Formula & Space group & Method & Drude plasma energy ħΩ_p [eV] & rms Fermi velocity ⟨v_F²⟩^(1/2) [×10⁵ m/s] & ρ·λ [×10⁻¹⁶ Ω m²] & ωp,min [eV] & Largest principal plasma frequency [eV] & ρλ along the most favorable axis [×10⁻¹⁶ Ω m²] \\
\hline
Sr3Ge2N2 & P21/m & r²SCAN & 2.29 & 5.44 & 50.9 & 0.49 & 3.89 & 17.7 \\
La-Ir-Ga compound La6IrGa2 & Amm2 & r²SCAN & 2.15 & 2.63 & 30.3 & 1.89 & 2.32 & 26.9 \\
Zr-Ga-Al compound ZrGaAl & Pnma & r²SCAN & 2.39 & 4.75 & 44.8 & 2.30 & 2.54 & 39.3 \\
strontium rhodium iridium arsenide SrRhIrAs2 & I-4m2 & r²SCAN & 4.31 & 5.92 & 16.3 & 4.18 & 4.54 & 14.9 \\